Computed values

ScPdAuAg in I-4m2, neutral H interstitial, 32-atom cell, from the pure elements
functional: GAM
remark: doubtful: it includes the strain energy of another functional's geometry
formation enthalpy: 0.5 eV

In2Ga3Al2Sb7 in Imm2, neutral In-on-Al antisite (site 2 of 2), 28-atom cell, from the pure elements
functional: GGA-PBEsol
formation enthalpy: 0.1 eV

Y2AgAl8 in P4/mmm, neutral Y vacancy, 33-atom cell, from the pure elements
functional: mBEEF
remark: doubtful: it includes the strain energy of another functional's geometry
formation enthalpy: 2.2 eV

monoclinic cadmium gallium aluminum oxide CdGa5Al5O16 in Cm, V_O^× center (site 12 of 12), 27-atom cell, μi = μi(pure element)
functional: r²SCAN
formation enthalpy: 5.1 eV

GaAlAsSb in R3m, neutral As-on-Sb antisite (next to 1 Al and 3 Ga), 32-atom cell, from the pure elements
functional: MACE-MPA-0 (machine-learned potential)
formation enthalpy: -0.5 eV

Ti3FeS6 in P-31c, neutral Ti interstitial, 40-atom cell, from the pure elements
functional: r²SCAN
remark: doubtful
formation enthalpy: -2.2 eV

monoclinic ordered Hf0.5Ti0.5S1.25Se0.75 in Pm, V_S^× center (site 2 of 5), 24-atom cell, μi = μi(pure element)
functional: rVV10
remark: doubtful: the cell, or its vacuum, may be too small for this result
formation enthalpy: 3.2 eV

trigonal Hf4PtSe6Te4 in P3m1, V_Hf^× center (site 4 of 4), 45-atom cell, μi = μi(pure element)
functional: rev-vdW-DF2
remark: doubtful: it includes the strain energy of another functional's geometry
formation enthalpy: 4.7 eV

tetragonal calcium ruthenium oxide Ca6RuO8 in I4/mmm, H_i^× center, 30-atom cell, μi = μi(pure element)
functional: r²SCAN
remark: doubtful: the reference from which the result counts may be unsound
formation enthalpy: 0.1 eV

tetragonal GaGe2Sb in I-42d, Sb_Ga^× center, 32-atom cell, μi = μi(pure element)
functional: r²SCAN
remark: doubtful
formation enthalpy: 1.7 eV

Ru4Ir in R-3m, neutral Ir vacancy, 35-atom cell, Ru-rich
functional: GGA-PBEsol
formation enthalpy: 3.0 eV

Pt2NiCu5 in Pbam, neutral Cu-on-Pt antisite, 32-atom cell, from the pure elements
functional: MACE-MPA-0 (machine-learned potential)
formation enthalpy: 0.4 eV

orthorhombic platinum nickel germanide Pt5NiGe4 in Amm2, V_Pt^× center (site 3 of 3), 30-atom cell, μi = μi(pure element)
functional: GGA-PBEsol
formation enthalpy: 1.1 eV

triclinic Fe4Pt5Ni4 intermetallic in P-1, Ni_Pt^× center (next to 4 Fe and 8 Pt), 26-atom cell, μi = μi(pure element)
functional: r²SCAN
formation enthalpy: 0.1 eV

tetragonal beryllium boride Be4B in P4/nmm, V_Be^× center (11-fold site), boron-rich, 40 atoms/cell
functional: MS-B86bl
remark: doubtful
formation enthalpy: 0.9 eV

orthorhombic NbW2Mo3 intermetallic in Cmmm, W_Mo^× center (next to 4 Mo and 4 W), 36-atom cell, μi = μi(pure element)
functional: r²SCAN
formation enthalpy: -0.1 eV

TiVSi4 in C2/m, neutral Si vacancy (next to 4 Si, 1 Ti and 3 V), 36-atom cell, from the pure elements
functional: PET-OMAD-S (machine-learned potential)
formation enthalpy: 0.9 eV

ZrIrPdAl in F-43m, neutral Zr-on-Pd antisite, 32-atom cell, from the pure elements
functional: r²SCAN
formation enthalpy: 1.3 eV

monoclinic vanadium platinum sulfide VPtS4 in C2/m, S_Pt^× center, 36-atom cell, μi = μi(pure element)
functional: rVV10
formation enthalpy: 1.8 eV

Ca4CuGa in I422, neutral Ga vacancy, 24-atom cell, from the pure elements
functional: AM05
remark: doubtful: it includes the strain energy of another functional's geometry
formation enthalpy: 1.3 eV

tetragonal manganese aluminum silicide Mn2AlSi in P4/mmm, V_Mn^× center, 32-atom cell, μi = μi(pure element)
functional: GGA-PBEsol
formation enthalpy: 1.0 eV

orthorhombic calcium lead titanium oxide CaPbTi2O6 in Amm2, Ti_i^× center, 40-atom cell, μi = μi(pure element)
functional: HSE
remark: doubtful: it includes the strain energy of another functional's geometry
formation enthalpy: 3.0 eV

tetragonal MnAu5In intermetallic in P4/mmm, V_Mn^× center, 28-atom cell, μi = μi(pure element)
functional: GGA-PBEsol
formation enthalpy: 0.1 eV

KLuW2O8 in C2/c, neutral Lu interstitial, 48-atom cell, from the pure elements
functional: WC
remark: doubtful: it includes the strain energy of another functional's geometry
formation enthalpy: 0.5 eV